Compound & Space group & Case & Theory & Remark & Result \\
\hline
francium barium chloride (Fr$_2$BaCl$_4$) & No. 139 & lattice fixed to that of Fr$_2$PbCl$_4$ & DFT (r2SCAN) & without LO-TO splitting & top zone-centre optical mode 303 1/cm \\
Mn3ZnS2Te2 & R3m & - & N12 & not the ground state & net magnetic moment μ 1.81 Bohr magnetons per atom \\
platinum cadmium oxide (Pt$_3$CdO$_6$) & No. 65 & - & PET-OMat-S+D3(BJ) (machine-learned potential) & - & average volume per atom 11.9 A^3/atom \\
In6NP4As & R3 & +2% biaxial strain in the (0001) plane & DFT (r2SCAN) & - & average volume per atom 24.8 A^3/atom \\
Zn$_6$S$_5$Te & No. 8 & uniaxially strained by +1% along [010] & optPBE-vdW & - & calculated smallest valence-to-conduction band gap at the same k-point 0.854 eV \\
Mg$_4$SbPN$_6$ & No. 8 & - & hybrid DFT (HSE06) & - & average electron effective mass 0.33 m_0 \\
copper tin antimonide (Cu$_4$SnSb) & No. 12 & lattice fixed to that of Au$_4$SnSb & DFT-PBEsol & doubtful: a control may not isolate what it is meant to, or may not be quite as described & D(E) averaged from about 0.2 eV below to about 0.2 eV above E$_F$ 0.436 states/eV per atom; direction-averaged ω$_p$ 5.677 eV; directionally averaged resistivity–mean free path product 12.16 10⁻¹⁶ Ω m² \\
calcium gold copper silicide (CaAuCuSi$_2$) & No. 22 & - & DFT (r2SCAN) & - & average volume per atom 17.5 A^3/atom \\
TaCoAl5 & P4/mmm & - & HISS & - & min. optical phonon freq. at Γ (imag. as negative) 148.1 1/cm \\
ordered W$_{0.75}$Mo$_{0.25}$S$_2$ & No. 187 & - & r²SCAN+rVV10 & - & unit cell dimension a 3.171 Å; unit-cell parameter c 24.96 Å; mass per unit volume 6.908 g/cm³; mean distance to the closest neighbouring atom 2.406 Å \\
HgGaAlS$_3$Se & No. 1 & - & SevenNet-l3i5 (machine-learned potential) & - & formation energy per atom -0.67 eV per atom \\
Ca$_3$SeC$_3$ & No. 187 & uniaxially strained by -0.75% along [0001] & SG4 & - & average volume per atom 18.4 A^3/atom \\
rhombohedral BaBiO$_3$ & No. 148 & uniaxially strained by +0.8% along [0001] & hybrid DFT (HSE06) & - & calculated E$_{gap}$ 0.99 eV \\
La$_4$BiAsSb$_2$ & No. 10 & - & PET-OMAD-S (machine-learned potential) & - & incompressibility 51 GPa \\
PtS$_2$O$_8$ & No. 12 & - & MACE-MPA-0+D3(BJ) (machine-learned potential) & - & average volume per atom 13.9 A^3/atom \\
ordered Mg$_{0.5}$Hg$_{0.5}$Se$_{0.75}$Te$_{0.25}$ & No. 160 & -2% (11-20) biaxial strain & hybrid DFT (HSE06) & - & calculated E$_{gap}$ 0.77 eV \\
3R delafossite YCuO$_2$ & - & +2% biaxial strain in (11-20), no Poisson relaxation & DFT (r2SCAN) & - & mean distance to the closest neighbouring atom 1.955 Å; distance from yttrium to the closest atom in its first coordination shell 2.307 Å; longest Y–neighbour distance in the first coordination sphere 2.326 Å \\
intermetallic SrLaAgSn & No. 216 & - & LAK & - & average volume per atom 32.1 A^3/atom \\
potassium silver rhodium hydride (K$_2$AgRhH$_6$) & No. 164 & - & LAK & doubtful & hole effective mass m$_h$* harmonically averaged over directions 1.226 m_0 \\
strontium iridium oxide (Sr$_2$IrO$_3$) & No. 71 & lattice fixed to that of Ba$_2$IrO$_3$ & DFT-PBEsol & - & min. optical phonon freq. at Γ (imag. as negative) 61.42 1/cm \\
MgMoS4 & P2/c & - & PET-OMAD-S (machine-learned potential) & - & average volume per atom 19.8 A^3/atom \\
intermetallic MgZr$_2$Au$_3$ & No. 123 & lattice fixed to that of MgTi$_2$Au$_3$ & HISS & - & D(E) averaged from about 0.2 eV below to about 0.2 eV above E$_F$ 0.498 states/eV per atom \\
intermetallic PdNi$_4$ & No. 87 & - & PET-OMat-S (machine-learned potential) & - & average volume per atom 11.8 A^3/atom \\
strontium chromium carbide (SrCr$_2$C$_2$) & No. 139 & +1% (001) biaxial strain & vdW-DF-cx & - & net magnetic moment μ 0.00 Bohr magnetons per atom \\
MgHg2Cd2S5 & Imm2 & - & SCAN+rVV10 & - & average volume per atom 24.6 A^3/atom \\
Nb$_3$Mo$_3$Ge$_2$Si & No. 189 & - & SevenNet-0 (machine-learned potential) & - & incompressibility 165 GPa \\
GaBP$_2$ & No. 156 & uniaxially strained by +1% along [1-100] & DFT-PBEsol & - & energy relative to the unstrained structure 0.943 meV per atom; uniaxial stress (tension positive) 1.975 GPa \\
CaTiCu2 & P4/mmm & - & MACE-MPA-0 (machine-learned potential) & without LO-TO splitting & top zone-centre optical mode 195 1/cm \\
Nb2Si & I4/mcm & - & BLYP & - & calculated E$_{gap}$ 0.00 eV \\
scandium nickel phosphide (Sc$_2$NiP) & No. 38 & - & PET-OMat-S (machine-learned potential) & - & formation energy per atom -1.02 eV per atom \\
Hf$_2$VCN$_2$ & No. 8 & lattice fixed to that of Nb$_2$VCN$_2$ & DFT-PBEsol & - & D(E) averaged from about 0.2 eV below to about 0.2 eV above E$_F$ 0.667 states/eV per atom; direction-averaged ω$_p$ 2.841 eV; directionally averaged resistivity–mean free path product 13.22 10⁻¹⁶ Ω m² \\
Na$_2$HfSeO$_6$ & No. 148 & - & HISS+SOC & - & min. optical phonon freq. at Γ (imag. as negative) 71.56 1/cm \\